Computed values

Crystal; Symmetry; System; Method; Electron affinity χ [eV]
hafnium germanate; Cmmm, #65; (100) slab, slab thickness = 6.5 Å; PBEsol; 6.5